{"formula": "TiNb2Sn", "sg": "P42/mmc", "xc": "DFT (r2SCAN)", "T_C [K]": 144, "molecular-field ordering temperature [K]": 325, "Curie–Weiss θ [K]": 325, "bandwidth of spin-wave excitations [meV]": 304}
{"formula": "SrIrPt", "sg": "Imma", "xc": "DFT (r2SCAN)", "G-modulus [GPa]": 66.8, "Young's modulus E [GPa]": 174, "Poisson's ratio": 0.30, "crystal density [g/cm^3]": 13.6, "modulus of hydrostatic compression [GPa]": 147, "universal anisotropy": 0.18}
{"formula": "CaBi2HfO6", "sg": "R3", "xc": "DFT (r2SCAN)", "G-modulus [GPa]": 22.2, "Young's modulus E [GPa]": 60.3, "Poisson's ratio": 0.36, "crystal density [g/cm^3]": 8.12, "modulus of hydrostatic compression [GPa]": 65.9, "universal anisotropy": 5.8}
{"formula": "Li3Mg5SnAs3", "sg": "R3m", "xc": "r2SCAN shifted to the HSE06 gap", "refractive index for 589 nm light polarised normal to the c axis": 3.61, "n (E ∥ c, λ = 589 nm)": 3.44}
{"formula": "Co2CrGa Heusler alloy", "xc": "DFT (r2SCAN)", "elastic tensor component C11 [GPa]": 272, "elastic tensor component C12 [GPa]": 190, "elastic tensor component C44 [GPa]": 162}
{"formula": "CuMgSi2O6", "sg": "C2/c", "xc": "DFT (r2SCAN)", "formation energy from the elements [eV per atom]": -2.53}
{"formula": "YICl", "sg": "C2/m", "xc": "hybrid DFT (HSE06)", "computed smallest valence-to-conduction band separation at the same k-point [eV]": 1.16, "computed band gap including spin-orbit coupling [eV]": 1.01}
{"formula": "La4SbAs2", "sg": "Cmcm", "xc": "r2SCAN+rVV10", "G-modulus [GPa]": 25.9, "Young's modulus E [GPa]": 67.5, "Poisson's ratio": 0.30, "crystal density [g/cm^3]": 6.05, "modulus of hydrostatic compression [GPa]": 56.6, "universal anisotropy": 0.80}
{"formula": "In2Te3", "sg": "Cm", "xc": "r2SCAN+rVV10", "m_e* [m_0]": 0.26, "experiment": "In2Te3 (α, F-43m): electron mass = 0.7 m_e (density-of-states)"}
{"formula": "C7H10F6O3", "sg": "P21", "xc": "r2SCAN+rVV10", "a-axis hole mass m_h,a [m_0]": 2.7, "hole effective mass along [010] [m_0]": 16}
{"formula": "CaCrTeO6", "sg": "P-31c", "xc": "r2SCAN shifted to the HSE06 gap", "direct-transition absorption onset at α = 1 × 10⁴ cm⁻¹ [eV]": 2.87, "computed excess of the optical onset over the energy gap [eV]": 0.05, "direct-transition absorption onset at α = 10 × 10⁴ cm⁻¹ [eV]": 2.92, "absorption coefficient at 589 nm from direct transitions [per μm]": 0.00, "maximum theoretical PV efficiency for a 0.5-micrometer-thick absorber (direct absorption only) [%]": 3.6}
{"formula": "InAsSe", "sg": "Pnma", "xc": "r2SCAN+rVV10", "elastic tensor component C44 [GPa]": 22.8, "elastic tensor component C55 [GPa]": 2.2, "elastic tensor component C66 [GPa]": 21.3}
{"formula": "ScAu", "sg": "Cmcm", "xc": "DFT (r2SCAN)", "volume-normalised absorption cross-section of a small spherical particle in water over 400–700 nm [μm²/μm³]": 24, "volume-normalised absorption cross-section of a small spherical particle in water over 700–1350 nm [μm²/μm³]": 5.0}
{"formula": "Pt2Cu3Zn", "sg": "Cmmm", "xc": "DFT (r2SCAN)", "ρλ along the worst axis [×10⁻¹⁶ Ω m²]": 12.5}
{"formula": "plutonium monosulphide (PuS)", "sg": "R-3m", "xc": "DFT (r2SCAN)", "6d orbital population per Pu atom (occupied states)": 2.2, "5f orbital population per Pu atom (occupied states)": 5.5, "plutonium 5f band centre (filled states only, Fermi level at zero) [eV]": -1.19, "3p orbital population per S atom (occupied states)": 4.2, "sulfur 3p band centre (filled states only, Fermi level at zero) [eV]": -4.70}
{"formula": "Cu12GaSi3", "sg": "P4/mmm", "xc": "DFT (r2SCAN)", "elastic tensor component C11 [GPa]": 215, "elastic tensor component C12 [GPa]": 133, "elastic tensor component C13 [GPa]": 133, "elastic tensor component C33 [GPa]": 214, "elastic tensor component C44 [GPa]": 86.2, "elastic tensor component C66 [GPa]": 86.4}
{"formula": "vanadium dioxide fluoride (VO2F)", "sg": "Cc", "xc": "hybrid DFT (HSE06)", "computed smallest valence-to-conduction band separation at the same k-point [eV]": 3.36, "computed band gap including spin-orbit coupling [eV]": 3.34}
{"formula": "Nb2MoCr", "sg": "P4/mmm", "xc": "DFT (r2SCAN)", "ε″ (interband, 0.5 eV)": 58, "ε″ (interband, 0.75 eV)": 67, "ε″ (interband, 1 eV)": 59, "ε″ (interband, 1.25 eV)": 36, "ε″ (interband, 1.5 eV)": 30, "ε″ (interband, 2 eV)": 28}
{"formula": "Li2CaMg10", "sg": "Fmmm", "xc": "DFT (r2SCAN)", "ρλ along the worst axis [×10⁻¹⁶ Ω m²]": 14.8}
{"formula": "CrRu5Ir6", "sg": "Cmmm", "xc": "DFT (r2SCAN)", "ρλ along the worst axis [×10⁻¹⁶ Ω m²]": 9.92}
{"formula": "ScMnFeB2", "sg": "I-4m2", "xc": "DFT (r2SCAN)", "G-modulus [GPa]": 114, "Young's modulus E [GPa]": 284, "Poisson's ratio": 0.25, "crystal density [g/cm^3]": 5.54, "modulus of hydrostatic compression [GPa]": 188, "universal anisotropy": 2.3}
{"formula": "LiBeF3", "sg": "C2/c", "xc": "DFT (r2SCAN)", "energy separation between the two highest valence bands [eV]": 0.11}
{"formula": "Sc4AuAsTe2", "sg": "P2/m", "xc": "DFT (r2SCAN)", "computed electronic band gap [eV]": 0.00}
{"formula": "LuCu3Fe4O12", "sg": "Im-3", "xc": "r2SCAN+U", "elastic tensor component C11 [GPa]": 342, "elastic tensor component C12 [GPa]": 148, "elastic tensor component C44 [GPa]": 103}